## amorphous In-Ga-Zn oxide (In:Ga:Zn = 1:1:2), O atom (bonded to 1 In and 2 Zn; 2.99 Å from the defect) at interstitial H (charge +1; as a hydroxyl; nearest metals Zn at 2.2 Å, Zn at 2.5 Å, In at 2.6 Å, In at 2.8 Å and In at 2.8 Å)
LAK on r2SCAN geometries results
remark: such values missed their lab check; a learned potential made the glass
quadrupole coupling C_Q of ¹⁷O: 5.52 MHz

## amorphous InGaZnO4, O atom (bonded to 3 In and 1 Ga; 2.95 Å from the defect) at an O vacancy (charge +2; the missing O was bonded to 2 In, 1 Ga and 1 Zn; nearest metals Ga at 2.2 Å, Zn at 2.4 Å, In at 2.4 Å, In at 3.0 Å and Zn at 3.4 Å)
LAK on r2SCAN geometries results
remark: such values missed their lab check; a learned potential made the glass
quadrupole coupling C_Q of ¹⁷O: 2.56 MHz

## amorphous gallium zinc oxide with an atomic Ga:Zn ratio of 2:1, O atom (bonded to 3 Ga at 1.81 to 1.90 Å), defect-free, quenched sample 1
r2SCAN with semicore states results
remark: such values missed their lab check; a learned potential made the glass
quadrupole coupling C_Q of ¹⁷O: 6.01 MHz

## Ga2O3 with an amorphous structure, O atom (bonded to 3 Ga; 3.65 Å from the defect) at an O vacancy (charge 0; the missing O was bonded to 3 Ga; nearest metals Ga at 1.3 Å, Ga at 1.7 Å, Ga at 3.0 Å, Ga at 3.2 Å and Ga at 3.3 Å)
HSE06 on r2SCAN geometries results
remark: such values missed their lab check; a learned potential made the glass; includes a lasting rearrangement of the glass
quadrupole coupling C_Q of ¹⁷O: 6.20 MHz

## amorphous In-Ga-Zn-O (In:Ga:Zn = 2:2:1), O atom (bonded to 1 In, 2 Ga and 1 Zn at 1.86 to 2.24 Å), defect-free, quenched sample 1
r2SCAN with semicore states results
remark: such values missed their lab check; a learned potential made the glass
quadrupole coupling C_Q of ¹⁷O: 3.29 MHz

## amorphous In-Ga-Zn-O (In:Ga:Zn = 2:1:1), O atom (bonded to 2 In and 1 Ga; 3.52 Å from the defect) at interstitial H (charge +1; as a hydroxyl; nearest metals Ga at 2.5 Å, In at 2.7 Å, In at 3.0 Å, In at 3.3 Å and Zn at 3.5 Å)
LAK on r2SCAN geometries results
remark: such values missed their lab check; a learned potential made the glass
quadrupole coupling C_Q of ¹⁷O: 4.08 MHz

## amorphous In-Zn oxide (In:Zn = 1:3), O atom (bonded to 1 In and 3 Zn; 2.56 Å from the defect) at interstitial H (charge +1; as a hydroxyl; nearest metals Zn at 2.2 Å, Zn at 2.3 Å, In at 2.7 Å, In at 2.8 Å and Zn at 2.9 Å)
HSE06 on r2SCAN geometries results
remark: such values missed their lab check; a learned potential made the glass
quadrupole coupling C_Q of ¹⁷O: -3.05 MHz

## amorphous In-Ga-Zn-O (In:Ga:Zn = 4:2:3), O atom (bonded to 1 In, 1 Ga and 1 Zn; 3.18 Å from the defect) at interstitial H (charge +1; as a hydroxyl; nearest metals Ga at 2.3 Å, Zn at 2.4 Å, Ga at 2.8 Å, In at 3.1 Å and Zn at 3.2 Å)
DFT-r2SCAN results
remark: such values missed their lab check; a learned potential made the glass
quadrupole coupling C_Q of ¹⁷O: 4.41 MHz
field-gradient asymmetry η: 0.75

## amorphous In-Ga-Zn-O (In:Ga:Zn = 5:1:3), O atom (bonded to 1 In, 1 Ga and 2 Zn; 3.20 Å from the defect) at an O vacancy holding two H (charge +2; as one H on metal and a hydroxyl; the missing O was bonded to 3 In and 1 Ga; nearest metals Ga at 1.8 Å, In at 2.3 Å, In at 2.3 Å, In at 2.3 Å and In at 3.5 Å)
LAK on r2SCAN geometries results
remark: such values missed their lab check; a learned potential made the glass
quadrupole coupling C_Q of ¹⁷O: 3.03 MHz

## amorphous indium zinc oxide with an atomic In:Zn ratio of 1:1, O atom (neighbours Zn at 1.96 Å (which has 4 O), Zn at 1.98 Å (4 O), In at 2.17 Å (5 O), In at 2.35 Å (6 O); 2.43 Å from the defect) at interstitial H (charge -1; as H on metal; nearest metals Zn at 1.6 Å, In at 1.9 Å, Zn at 2.4 Å, Zn at 2.7 Å and In at 2.8 Å)
LAK on r2SCAN geometries results
remark: such values missed their lab check; a learned potential made the glass; usually not the lowest form at this charge
quadrupole coupling C_Q of ¹⁷O: 2.84 MHz
field-gradient asymmetry η: 0.63

## amorphous indium gallium oxide with an atomic In:Ga ratio of 1:2, O atom (bonded to 1 In and 2 Ga at 1.84 to 2.17 Å) (the lower in coupling of 2 such), defect-free, quenched sample 1
LAK on r2SCAN geometries results
remark: such values missed their lab check; a learned potential made the glass
quadrupole coupling C_Q of ¹⁷O: -5.45 MHz

## amorphous indium zinc oxide with an atomic In:Zn ratio of 2:1, O atom (bonded to 2 In and 3 Zn; 3.24 Å from the defect) at interstitial H (charge +1; as a hydroxyl; nearest metals Zn at 2.4 Å, Zn at 2.5 Å, In at 2.6 Å, In at 2.7 Å and In at 2.9 Å)
DFT-r2SCAN results
remark: such values missed their lab check; a learned potential made the glass
quadrupole coupling C_Q of ¹⁷O: -1.31 MHz
field-gradient asymmetry η: 0.66